HSE gives the vacancy-N pair (V_{Si}–N_{C}) in 3C-silicon carbide (space group #216) (3C polytype, charge -1, spin 1, about C3v symmetry, nucleus: Si with 4 C at 1.82 to 1.91 Å, 1.82 Å from the atom with the most spin, mean of 3 alike) (remark: the isotropic part lacks core polarization) a principal ²⁹Si hyperfine value (smallest in size) of 12.8 MHz, a principal ²⁹Si hyperfine value (middle in size) of 12.9 MHz and a principal ²⁹Si hyperfine value (largest in size) of 13.2 MHz.